Simulation summary

interstitial F in a stack of amorphous HfO2 between TiN(001) electrodes with 5.2 more O per nm², 2.5 Å from the electrode's outer plane at interface 1, 8.6×10¹³ per cm² | DFT-PBEsol (remark: one site in one model) | electrons donated by the defect to the electrode (Bader): -0.52 | fluorine Bader charge: -0.77 e
Si on Hf's site in a stack of monoclinic HfO2(010) between W(110) electrodes with 5.6 more O per nm², 2.0 Å from the electrode's outer plane at interface 1, at a site bonded to 6 O, 9.4×10¹³ per cm² | DFT-HSE06 (remark: one site in one model; includes another atom's leaving its site) | electrons donated by the defect to the electrode (Bader): -0.48 | silicon Bader charge: 2.31 e
H_i defect in an MIM stack, W(110)/a-Al₂O₃/W(110), interface #1, 1.1 Å from the electrode's outermost atomic layer, 8.8×10¹³/cm² | DFT-HSE06 (remark: one site in one model; unstable Bader basins) | electrons donated by the defect to the electrode (Bader): -0.36 | hydrogen Bader charge: -0.48 e
interstitial N in a stack of amorphous HfO2 between TaN(001) electrodes, 2.1 Å from the electrode's outer plane at interface 1, 8.0×10¹³ per cm² | DFT-r2SCAN (remark: one site in one model) | electrons donated by the defect to the electrode (Bader): -1.00 | d(N–Ta), shortest bond of the N atom: 2.1 Å | nitrogen Bader charge: -1.75 e